subsurface H_i beneath Ni/Si-terminated NiSi(010), lattice axes b < a < c, H coverage 10.4 nm⁻² (6 atoms per cell), most weakly bound adatom in its most stable site up to 2.15 Å deep, other adatoms remaining on the surface by BEEF-vdW on rescaled rev-vdW-DF2 geometries (remark: the same calculation in rev-vdW-DF2 missed its lab check on pure metals) → energy relative to adsorbed H 0.90 eV
outward migration of nitrogen at Mo(100), adsorbate density 5.0 N nm⁻² (4/cell), subsurface-to-surface path of the weakest-bound atom between its lowest-energy sites, initial depth up to 2.15 Å, remaining adsorbates on the surface by rev-vdW-DF2 (remark: not checked against measurements) → ZPE-uncorrected overall barrier 0.14 eV, ΔE$_{ZPE}$ (transition state minus initial state) -0.02 eV, ν$_0$(300 °C) 7.1e+12 s⁻¹
H interstitial in amorphous In-Al-O (In:Al = 2:1), defect charge -1, In–H bond of 1.74 Å, H to nearest O 2.25 Å by r²SCAN (remark: a learned potential made the glass; this method's wavenumbers just missed their lab check) → frequency of the highest harmonic H mode 1689 1/cm, Bader charge of H -0.36 e
chlorine-doped rutile GeO$_2$ (P42/mnm), 1.04% O-site substitution, 7.5×10²⁰ cm⁻³, periodic dopants in the neutral charge state, lattice vectors of the r2SCAN-relaxed undoped host, spin-orbit effects omitted by LAK on r2SCAN geometries (remark: not checked against measurements) → Fermi level position above the CBM 0.853 eV
indium gallium oxide (amorphous, 2 In per 1 Ga), O atom (bonded to 3 In and 1 Ga; to 3 In without the defect; 3.63 Å from the defect) at two interstitial H from a split H2 (charge 0; as one H on metal and a hydroxyl; the metals nearest to either H are In at 1.8 Å, Ga at 2.6 Å, In at 2.7 Å, In at 2.7 Å and In at 2.8 Å) by r²SCAN (remark: such values missed their lab check; a learned potential made the glass) → electric quadrupole coupling constant C_Q of the O-17 nucleus 3.17 MHz, quadrupole asymmetry parameter η 0.47
gas-phase abstraction Ir(acac)(cod) + CH3 → Ir(CH3C(O)CHC(CH2)O)(cod) + CH4, acac: acetylacetonate, cod: 1,5-cyclooctadiene by r2SCAN-D4//ωB97X-D3(BJ) (remark: the same calculation in ωB97M-V missed its lab check on activation energies) → enthalpy of activation at 298 K (doublet pathway, from separated reactants) 20.9 kJ mol⁻¹
Si(100)-(2×1), with one H on each dimer atom, etch step (*Si)2(*SiH)Si• + CH3Cl(g) → (*Si)2(*SiH)SiCl + CH3(g) (the dangling bond taking Cl from CH3Cl), 1.18 nm² cell by transition-state theory on RPBE//r2SCAN+rVV10 (remark: r2SCAN+rVV10 missed its lab check on barriers; semilocal DFT tends to lower or remove radicals' barriers) → decadic logarithm of the barrier-crossing frequency per vacant site in s⁻¹ from the gas at 1 Torr and 25 °C -2.6, decadic logarithm of the barrier-crossing frequency per vacant site in s⁻¹ from the gas at 1 Torr and 250 °C 0.2, decadic logarithm of the barrier-crossing frequency per vacant site in s⁻¹ from the gas at 1 Torr and 600 °C 1.8
magnesia (Fm$\bar{3}$m), Ga-vacancy pair (Ga$_{\mathrm{Mg}}$–Va$_{\mathrm{Mg}}$), charge -1, atom: O with 1 Ga at 1.96 Å and 4 Mg at 2.00 to 2.15 Å, 2.0 Å from the defect by r2SCAN ΔSCF (remark: such values missed their lab check) → O 1s core-level shift (CLS) referenced to the ideal bulk crystal -0.51 eV, initial-state term of ΔE$_B$(O 1s) (defective minus perfect crystal) -0.34 eV, screening contribution to the O 1s binding-energy shift with respect to the pristine crystal -0.17 eV
tantalum mononitride (P$\bar{6}$2m), interstitial Pd (Pd$_{\mathrm{i}}$) diffusion by r²SCAN (remark: not checked against measurements; may not be converged with the cell's size) → highest saddle-point energy along the Pd diffusion path relative to bulk Pd 11.02 eV
the reaction Ir(C2H4)2(Cp)* → Ir(C2H4)2* + (Cp)* on Ir(211) precovered with 5.5 H per nm², 1.82 nm² cell by rev-vdW-DF2 (remark: the barrier may be far too high, as the path may not begin at the reactant's lowest pose) → TS Ir···C distance (bond cleavage) 3.24 Å, magnitude of the TS imaginary frequency with the slab atoms held fixed 70 1/cm, Bader charge on the adsorbate in the transition state (net) -0.33 e, ZPE correction to the forward barrier -0.06 eV
bare TiC(100), ordered monolayer of the amine C4H11N (R-NH2 → RNH2*, R = butyl), 5.36 molecules per nm², 1 per cell by r2SCAN+rVV10 on rev-vdW-DF2 geometries (remark: not checked against measurements) → average reaction energy per adsorbate (uncoated surface and gas as reference, negative = favourable) -1.12 eV, surface work function prior to functionalisation 4.54 eV
wurtzite gallium(III) nitride (P6$_3$mc), P-F pair (P$_{\mathrm{N}}$–F$_{\mathrm{i}}$), M$_{tot}$ = 1 μ_B at q = +2, M$_{tot}$ = 0 μ_B at q = +1, metastable state at q = +1 by HSE (remark: it has rearranged away from the named sites; one charge is never the lowest (negative U); such values missed their lab check) → Franck–Condon relaxation energy in charge state +2 after a vertical transition from charge state +1 0.78 eV, Huang–Rhys S of the final charge state +2 after a vertical transition at the geometry of charge state +1 27, effective vibrational quantum ħΩ at charge +2 along the generalized coordinate Q between charge states +2 and +1 25 meV, Franck–Condon relaxation energy in charge state +1 after a vertical transition from charge state +2 0.65 eV, Huang–Rhys S of the final charge state +1 after a vertical transition at the geometry of charge state +2 22, effective vibrational quantum ħΩ at charge +1 along the generalized coordinate Q between charge states +2 and +1 25 meV